[rev-vdW-DF2//r²SCAN+rVV10] bare Ru(0001), reaction Ru(tmm)(CO)3 → Ru(tmm)(CO)2* + CO* (Ru(tmm)(CO)3 = tricarbonyl(trimethylenemethane)ruthenium) at a full inhibitor layer of iodoethane (bound by EtI → C2H4* + I* + ½ H2; 2.5 per nm²), less one molecule per cell,, 1.57 nm² cell (remark: not checked against measurements; the inhibitors move aside, over an unknown barrier): final-state energy with products adsorbed, relative to reactants at infinite separation = -2.69 eV
[r²SCAN+rVV10//rev-vdW-DF2] breakdown of SiF(CH3)3 already adsorbed on iridium (111) into SiF(CH3)2* and CH3* (remark: not checked against measurements): reaction energy E_rxn, non-interacting separate adsorbates = -1.03 eV
[r²SCAN+rVV10//rev-vdW-DF2] surface reaction Ta(NH2)Cl4(a) → Ta(NH)Cl4(a) + H(a) on the N termination of ε-TaN(10-11) (remark: this method puts whole depositions too far uphill; a bond is so stretched that an adsorbate may be little more than its pieces): reaction energy E_rxn, non-interacting separate adsorbates = -1.12 eV
[rev-vdW-DF2//r²SCAN+rVV10] bare TiN(100) surface, reaction [C4H7O]* + MoCl5 → Cl* + [C4H7O]MoCl4* at a full inhibitor layer of butanal (bound by butanal → C4H7O* + ½ H2; 5.6 per nm²), lateral cell area: 1.78 nm² (remark: not checked against measurements; other bonds change too): final-state energy with products adsorbed, relative to reactants at infinite separation = -1.97 eV
[rev-vdW-DF2//r²SCAN+rVV10] a-Si3N4 with 4.3 NH2/nm² and 4.3 NH/nm², reaction [C5H7O2]* + Ru(C6H6)(chd) → [C5H7O2]Ru(C6H6)* + chd (Ru(C6H6)(chd) = (benzene)(1,3-cyclohexadiene)ruthenium) at a full inhibitor layer of acetylacetone (enol) (bound by Hacac + NH2* → C5H7O2* + NH3; 3.4 per nm²), less one molecule per cell,, lateral cell area: 1.16 nm² (remark: not checked against measurements; its edge-sharing tetrahedra may be unusually reactive; one patch of a glass that a learned potential made; the slab has a lower form): reaction energy between isolated reactants and isolated products = 1.38 eV
[RPBE//r²SCAN+rVV10] clean GaN(0001) with N adatoms, strained by +1.5% in its plane, reaction 2 N (adatoms) → N2(g) (desorption of a group V dimer) at two adatoms in neighbouring hollows (bare N and bare N), not counting the cost of moving one adatom there from the 2×2 pattern, 1.08 nm² cell (remark: not checked against measurements): reaction energy with products at infinite separation = -0.86 eV
[r²SCAN+rVV10] OH-terminated wz-CoO(0001), 5.7 bridge-bonded OH per nm², a model for cobalt's native oxide, reaction HfCl4 → HfCl3* + Cl*, lateral cell area: 1.40 nm² (remark: not checked against measurements): ΔE_rxn (separated reactants → adsorbed products, surface annealed) = -3.60 eV
[HSE06-D3(BJ)//r²SCAN+rVV10] amorphous HfO2 with 6.7 OH/nm², reaction [C6H6N]* + HfCl4 → Cl* + [C6H6N]HfCl3 at a full inhibitor layer of aniline (bound by aniline + OH* → C6H6N* + H2O; 4.2 per nm²), less one molecule per cell,, lateral cell area: 1.19 nm² (remark: not checked against measurements; one patch of a glass that a learned potential made): reaction energy between isolated reactants and isolated products = 0.22 eV